First-principles data

C1 Cs1 N1 S1 (space group Pnma), B substitutional on C, 1 in 8 / DFT-PBE / net magnetic moment of the simulation cell (spin only) 1 μB / highest spin moment of any atom 0.236 μB
Na6PBi (space group P-6m2), neutral Na vacancy (3-fold site), 24-atom cell / mBJ (remark: doubtful) / net magnetic moment of the simulation cell (spin only) 1 μB
YAlO3 (space group R-3c), N substituting for O, 16.7% N / PW91 / net magnetic moment of the simulation cell (spin only) 1 μB / highest spin moment of any atom 0.251 μB
Cl9 Cr2 Rb3 (space group P6<sub>3</sub>/mmc), Se substitutional on Cl (4-fold site), 1 in 18 / LAK (remark: doubtful) / net magnetic moment of the simulation cell (spin only) 11 μB / highest spin moment of any atom 2.924 μB
K3 Nb2 O9 Ta1 (space group P4mm), neutral O vacancy defect (site 3 of 6), 30-atom cell / DFT-PBEsol (remark: doubtful: the moment doesn't fit the electron count, so bands are partly filled on this k-mesh) / net magnetic moment of the simulation cell (spin only) 0.865 μB / highest spin moment of any atom 0.126 μB
O6 Pb2 Sn1 Ti1 (space group I4mm), F substitutional on O (next to 1 Sn), 8.33% F / DFT-PBE / net magnetic moment of the simulation cell (spin only) 1 μB / highest spin moment of any atom 0.125 μB
ordered W<sub>0.75</sub>Mo<sub>0.25</sub>Se<sub>2</sub> (space group P-6m2), neutral Mo antisite on the Se site (site 2 of 4), 36-atom cell / rev-vdW-DF2 / net magnetic moment of the simulation cell (spin only) 2.001 μB / highest spin moment of any atom 1.357 μB
sodium arsenide (Na<sub>3</sub>As) (space group P6<sub>3</sub>/mmc), neutral Na antisite on the As site, 24-atom cell / DFT-PBEsol (remark: doubtful) / net magnetic moment of the simulation cell (spin only) 0.222 μB / highest spin moment of any atom 0.006 μB
HgZn5S5Te (space group P3m1), Ga substituting for Zn (site 5 of 5), 1 in 15 / DFT-PBE / net magnetic moment of the simulation cell (spin only) 0.928 μB / highest spin moment of any atom 0.242 μB
ordered ZnS<sub>0.8</sub>Se<sub>0.2</sub> (space group Cm), Ga substitutional on Zn (site 3 of 5), 1 in 15 / PBE+D3(BJ) (remark: doubtful: the moment doesn't fit the electron count, so bands are partly filled on this k-mesh) / net magnetic moment of the simulation cell (spin only) 0.875 μB / highest spin moment of any atom 0.319 μB
ordered InP<sub>0.5</sub>As<sub>0.5</sub> (space group P-4m2), neutral As vacancy defect, 32-atom cell / RPBE (remark: doubtful) / net magnetic moment of the simulation cell (spin only) 0.497 μB / highest spin moment of any atom 0.028 μB
platinum ditelluride (PtTe<sub>2</sub>), Bi substitutional on Pt in a sheet, 1 in 12 / DFT-PBE / net magnetic moment of the simulation cell (spin only) 0.969 μB / highest spin moment of any atom 0.056 μB
zincblende germanium carbide, As substitutional on C, 1 in 16 / DFT-PBE (remark: doubtful) / net magnetic moment of the simulation cell (spin only) 0.343 μB / highest spin moment of any atom 0.003 μB
B3Al2P5 (space group Cm), Zn substituting for Al (site 1 of 2), 1 in 6 / mBJ (remark: doubtful) / net magnetic moment of the simulation cell (spin only) 0.064 μB / highest spin moment of any atom 0.011 μB
HfVO4 (space group Pmn21), neutral V-on-Hf antisite, 24-atom cell / DFT-r2SCAN / net magnetic moment of the simulation cell (spin only) 4.999 μB / highest spin moment of any atom 1.438 μB
ordered Hf<sub>0.25</sub>Zr<sub>0.25</sub>Ti<sub>0.5</sub>O<sub>2</sub> (space group Imm2), Ta substitutional on Ti (site 1 of 2), 1 in 6 / r2SCAN+rVV10 / net magnetic moment of the simulation cell (spin only) 1 μB / highest spin moment of any atom 0.279 μB
zinc silicon nitride (ZnSiN<sub>2</sub>) (space group R3m), Ga substitutional on Zn, 1 in 7 / DFT-PBE (remark: doubtful) / net magnetic moment of the simulation cell (spin only) 0.220 μB / highest spin moment of any atom 0.010 μB
rhodochrosite (manganese carbonate) (space group R-3c), neutral O self-interstitial, 40-atom cell / DFT-PBE / net magnetic moment of the simulation cell (spin only) 0.000 μB / highest spin moment of any atom 4.173 μB
ordered Ga<sub>0.5</sub>Al<sub>0.5</sub>As (space group P3m1), Sn substitutional on Ga (site 3 of 3), 1 in 9 / DFT-r2SCAN (remark: doubtful) / net magnetic moment of the simulation cell (spin only) 0.249 μB / highest spin moment of any atom 0.032 μB
ordered Mg<sub>0.5</sub>Zn<sub>0.5</sub>O (space group Pmma), Mn substitutional on Zn, 1 in 8 / optB88-vdW / net magnetic moment of the simulation cell (spin only) 4.969 μB / highest spin moment of any atom 4.346 μB
Al3 As2 P1 (space group I-4m2), neutral Al antisite on the As site, 30-atom cell / MS2 / net magnetic moment of the simulation cell (spin only) 2 μB / highest spin moment of any atom 0.163 μB
scandium aluminate (ScAlO<sub>3</sub>) (space group R3c), Pb substitutional on Al, 12.5% Pb / DFT-PBEsol / net magnetic moment of the simulation cell (spin only) 1 μB / highest spin moment of any atom 0.132 μB
NaLi3S2 (space group Fd-3m), neutral F interstitial, 24-atom cell / revTPSS / net magnetic moment of the simulation cell (spin only) 1 μB / highest spin moment of any atom 0.110 μB
defect chalcopyrite ZnGa2S4 (space group I-4), Pb substituting for Ga (site 1 of 2), 1 in 10 / PBE+D3 / net magnetic moment of the simulation cell (spin only) 1 μB / highest spin moment of any atom 0.176 μB